DFT results

Ge3As2P (space group C2/m); DFT (r2SCAN); formation enthalpy: -0.05 eV atom⁻¹